Simulation summary

When CoCu₂Al₄ (R3̄m) is calculated with r2SCAN+rVV10, the magnetic moment is 0.14 μB per atom.
When Cs3CrF6 (Fm-3m) is calculated with DFT-r2SCAN, the magnetic moment is 0.30 μB per atom.